First-principles data

formula & case & theory & remark & result \\
\hline
calcium-doped ZrO2 in the polar Pca2_1 phase, Ca on 3.12% of cation sites with compensating V_O on 1.56% of O sites & +2% biaxially strained (111) film, disorder represented by a single Zr31CaO63 SQS, concerted polarization flip, polar and spacer layers exchanging roles & r²SCAN+rVV10 & not checked against measurements & switching barrier 27.3 meV per formula unit; energy of the reversed state relative to the start, with the dopants left in place 11.5 meV per formula unit; spontaneous polarization (half the charge switched along c) 43.9 μC/cm²; spontaneous polarization (normal to the film) 25.0 μC/cm² \\
w-AlN:Sc with Sc at 8.33% of cation sites & (0001) layer, -3% biaxial strain, one quasi-random Al44Sc4N48 structure, lowest polarization-inversion path found with no constraint on the path, 48 formula units & r²SCAN+rVV10 & not checked against measurements & switching barrier 91.0 meV per formula unit \\
polar orthorhombic (Pca21) Hf0.5Zr0.5O2 with Ca on 3.12% of the cation sites and compensating vacancies on 1.56% of the O sites & (111) film at +3% biaxial strain, one quasi-random Zr16Hf15CaO63 cell, uniform polarization reversal with oxygen crossing the cation planes, through Pbcm & PBEsol & not checked against measurements & switching barrier 159.1 meV per formula unit; energy of the reversed state relative to the start, with the dopants left in place -3.2 meV per formula unit; spontaneous polarization (half the charge switched along c) 73.6 μC/cm² \\
wurtzite-type ZnO containing In at 4.17% of cation sites and charge-balancing cation vacancies at 2.08% of cation sites & stress-free, single Zn45In2O48 special quasirandom structure, collective polarization reversal through the hexagonal-BN-like intermediate & r2SCAN & not checked against measurements & switching barrier 94.8 meV per formula unit; energy of the reversed state relative to the start, with the dopants left in place -0.8 meV per formula unit; spontaneous polarization (half the charge switched along c) 81.7 μC/cm² \\
magnesium- and vanadium-codoped wurtzite AlN, with 16.7% and 8.33% of cation sites occupied, respectively & stress-free, single Al36Mg8V4N48 special quasirandom structure, collective polarization reversal through the hexagonal-BN-like intermediate & PBEsol & not checked against measurements & switching barrier 119.6 meV per formula unit; energy of the reversed state relative to the start, with the dopants left in place 6.6 meV per formula unit; spontaneous polarization (half the charge switched along c) 130.0 μC/cm² \\
ZrO2 (polar orthorhombic, No. 29) doped with Y and Nb on 6.25% and 6.25% of the cation sites respectively & 0 GPa, one Zr28Y2Nb2O64 quasirandom supercell, lowest of the unconstrained ferroelectric switching paths found, 32 formula units & PBEsol & not checked against measurements; its saddle is one of uniform reversal & switching barrier 28.3 meV per formula unit \\
gadolinium-doped Hf0.5Zr0.5O2 in the polar Pca2_1 phase, Gd on 6.25% of cation sites with compensating V_O on 1.56% of O sites & (111) epitaxial film, biaxial strain of -3%, alloy modelled by one Hf15Zr15Gd2O63 SQS, spatially uniform switching via a tetragonal structure & r2SCAN & not checked against measurements & switching barrier 38.3 meV per formula unit; energy of the reversed state relative to the start, with the dopants left in place 28.8 meV per formula unit; spontaneous polarization (half the charge switched along c) 50.1 μC/cm² \\
w-ZnO:Cd with Cd at 4.17% of cation sites & 0 GPa, one Zn46Cd2O48 quasirandom supercell, lowest of the unconstrained ferroelectric switching paths found, 48 formula units & r²SCAN+rVV10 & not checked against measurements & switching barrier 64.5 meV per formula unit \\
w-GaN:Lu with Lu at 8.33% of cation sites & 0 GPa, one Ga44Lu4N48 quasirandom supercell, lowest of the unconstrained ferroelectric switching paths found, 48 formula units & r²SCAN+rVV10 & not checked against measurements & switching barrier 105.4 meV per formula unit \\
wurtzite GaN with Y on 8.33% of the cation sites & stress-free, one quasi-random Ga44Y4N48 cell, lowest unconstrained path found for polarization reversal in 48 formula units & LDA & not checked against measurements & switching barrier 102.6 meV per formula unit \\
w-Al0.67Sc0.33N:Ga with Ga at 8.33% of cation sites & (0001) layer, -1% biaxial strain, one quasi-random Al28Sc16Ga4N48 structure, lowest polarization-inversion path found with no constraint on the path, 48 formula units & r²SCAN+rVV10 & not checked against measurements & switching barrier 73.3 meV per formula unit \\
polar orthorhombic (Pca21) ZrO2 with Ge on 12.5% of the cation sites, with the dopants clustered on neighbouring sites & stress-free, Zr28Ge4O64 cell, uniform polarization reversal with oxygen crossing the cation planes, through Pbcm & HSE06 on r²SCAN+rVV10 geometries & not checked against measurements & switching barrier 208.6 meV per formula unit \\
wurtzite AlN with Sc on 25% of the cation sites, with the dopants confined to every second basal plane & stress-free, Al36Sc12N48 cell, lowest unconstrained path found for polarization reversal in 48 formula units & PBEsol & not checked against measurements & switching barrier 72.8 meV per formula unit \\
Hf0.5Zr0.5O2 (polar orthorhombic, No. 29) doped with Ga and Ta on 6.25% and 6.25% of the cation sites respectively & zero external stress, one special quasi-random Hf14Zr14Ga2Ta2O64 cell, domain-wall-free switching with interchange of the spacer and polar layers & LDA & not checked against measurements; another path to the same state is lower & switching barrier 108.5 meV per formula unit \\
w-AlN:Yb with Yb at 25% of cation sites & stress-free, single Al36Yb12N48 special quasirandom structure, collective polarization reversal through the hexagonal-BN-like intermediate & r²SCAN+rVV10 & not checked against measurements & switching barrier 203.9 meV per formula unit; energy of the reversed state relative to the start, with the dopants left in place 8.6 meV per formula unit; spontaneous polarization (half the charge switched along c) 113.9 μC/cm² \\
w-GaN:In with In at 33.3% of cation sites & (0001) layer, -2% biaxial strain, one quasi-random Ga32In16N48 structure, lowest polarization-inversion path found with no constraint on the path, 48 formula units & HSE06 on r²SCAN+rVV10 geometries & not checked against measurements & switching barrier 106.2 meV per formula unit \\
polar orthorhombic Hf0.5Zr0.5O2 with Ce substituting for 6.25% of the cations & 0 GPa, one Hf15Zr15Ce2O64 quasirandom supercell, lowest of the unconstrained ferroelectric switching paths found, 32 formula units & r²SCAN+rVV10 & not checked against measurements; its saddle is one of uniform reversal & switching barrier 49.7 meV per formula unit \\
gadolinium-doped ZrO2 in the polar Pca2_1 phase, Gd on 6.25% of cation sites with compensating V_O on 1.56% of O sites & 0 GPa, one Zr30Gd2O63 quasirandom supercell, lowest of the unconstrained ferroelectric switching paths found, 32 formula units & r2SCAN & not checked against measurements & switching barrier 16.0 meV per formula unit \\
aluminum- and cerium-doped Pca2_1 HfO2 with the two dopants on 6.25% and 3.12% of the cation sites respectively and 1.56% of the O sites vacant for charge compensation & no applied stress, one quasirandom Hf29Al2CeO63 supercell, single-domain homogeneous reversal by way of the T phase (P4_2/nmc) & r2SCAN & not checked against measurements; the tetragonal structure is distorted & switching barrier 44.5 meV per formula unit; energy of the reversed state relative to the start, with the dopants left in place 16.8 meV per formula unit; spontaneous polarization (half the charge switched along c) 43.5 μC/cm² \\
yttrium- and germanium-doped Pca2_1 Hf0.5Zr0.5O2 with the two dopants on 6.25% and 3.12% of the cation sites respectively and 1.56% of the O sites vacant for charge compensation & 0 GPa, one Zr15Hf14Y2GeO63 quasirandom supercell, lowest of the unconstrained ferroelectric switching paths found, 32 formula units & r²SCAN+rVV10 & not checked against measurements & switching barrier 32.0 meV per formula unit \\
wurtzite AlN with Sc on 45.8% of the cation sites & stress-free, one quasi-random Al26Sc22N48 cell, uniform polarization reversal through the layered hexagonal structure & r2SCAN & not checked against measurements & switching barrier 36.5 meV per formula unit; energy of the reversed state relative to the start, with the dopants left in place -2.2 meV per formula unit \\
w-GaN:Lu with Lu at 16.7% of cation sites & (0001) layer, +2% biaxial strain, one quasi-random Ga40Lu8N48 structure, lowest polarization-inversion path found with no constraint on the path, 48 formula units & LDA & not checked against measurements & switching barrier 86.7 meV per formula unit \\
lanthanum- and titanium-doped Pca2_1 HfO2 with the two dopants on 12.5% and 6.25% of the cation sites respectively and 3.12% of the O sites vacant for charge compensation & 0 GPa, one Hf26La4Ti2O62 quasirandom supercell, lowest of the unconstrained ferroelectric switching paths found, 32 formula units & r²SCAN+rVV10 & not checked against measurements; the polar phase is strongly distorted; its saddle is one of uniform reversal & switching barrier 19.3 meV per formula unit \\
ZrO2 (polar orthorhombic, No. 29) doped with Lu and Ta on 12.5% and 12.5% of the cation sites respectively & zero stress, one Zr24Lu4Ta4O64 SQS supercell, coherent switching, oxygen moving across the cation planes, Pbcm pathway & HSE06 on r²SCAN+rVV10 geometries & not checked against measurements & switching barrier 160.9 meV per formula unit \\